Simulation summary

Compound & Space group & Case & Method & Result & experimental value \\
\hline
L11 PtCu & R-3m & - & GGA-PBE & lattice constant a 2.736 Å; lattice constant c 13.00 Å; density 15.29 g/cm³; mean distance to the nearest neighbour 2.681 Å; shortest distance from Cu to its first shell of neighbours 2.681 Å; longest distance from Cu to its first shell of neighbours 2.736 Å & a = 2.7, c = 12.9 Å (L1_1 (rhombohedral, ordered)); PtCu (hongshiite, R-3m): density = 15.75 g/cm³ \\
Pt₅Hf & F-43m, No. 216 & pressurized to 10 GPa & GGA-PBE & lattice constant a 7.302 Å; density 19.69 g/cm³; mean distance to the nearest neighbour 2.725 Å; mean distance from the Pt site to its first shell of neighbours 2.773 Å & - \\